Computed values

- monoclinic ZrO2, N_O–Ti_Zr complex, charge 0, spin 1/2, on the O site with 3 Zr at a mean 2.09 Å, about C1 symmetry, nucleus: Ti with 6 O at 1.86 to 2.35 Å and 1 N at 1.96 Å, part of the defect, 1.96 Å from the atom with the most spin: hybrid DFT (HSE06) (remark: transition-metal guests' couplings missed their lab check; this charge is never the stable one; the orbital term is left out, and may be large) axial ⁴⁷Ti hyperfine coupling b (A∥ = a + 2b) -0.39 MHz